First-principles data

We ran SevenNet-0 (machine-learned potential) on Bi₂CsF₇ (Cmmm) and found that its lowest zone-center optical phonon frequency (negative if imaginary) is 41.03 cm-1.
We ran PBEsol+SOC on the (1 1 0) AlFe₂Mo surface (Fm-3m) (10.2 Å film) (remark: not the ground state) and found that its E_surf is 2.52 J/m2.
We ran PET-OMat-S (machine-learned potential) on AgIr₃Sc₄ (R-3m) and found that its Voigt–Reuss–Hill shear modulus is 45.06 GPa, its Young's modulus (Voigt–Reuss–Hill average) is 121.7 GPa, its elastic modulus C11 is 206.0 GPa, its elastic modulus C12 is 108.7 GPa, its elastic modulus C13 is 92.25 GPa and its elastic modulus C33 is 216.9 GPa.
We ran HSE06 hybrid DFT on AuCu3-type YTl3 (Pm-3m) (remark: doubtful: it includes the strain energy of another functional's geometry) and found that its heat of formation is -0.31 eV per atom.
We ran HISS on the (11-20) GaGeY surface (P3m1) (10.3 Å film) and found that its theoretical band gap is 0.00 eV.
When Sb replacing Ta (Sb(Ta)) in cubic tantalum carbide (1 in 27) is calculated with DFT-LDA, the mean density of states in a window of roughly ±0.4 eV centred on E_F is 0.278 states/eV per atom.
We ran DFT (PBEsol) on a neutral Ti interstitial in Ti6Co5 (Cmmm) (33-atom cell) and found that its mean density of states in a window of roughly ±0.4 eV centred on E_F is 1.117 states/eV per atom.
We ran OFR2 on the (0001) Au₂CuZn₄ surface (R-3m) (20.4 Å film) (remark: doubtful: it includes the strain energy of another functional's geometry) and found that its E_surf is 0.90 J/m2.